In$_{4}$O$_{8}$Sn (C2/m) was studied in r2SCAN, where its energy of formation equals -1.76 eV/atom.
Within r2SCAN, AgBO2 (I-42d) is found to have a volume of 9.3 Å³/atom.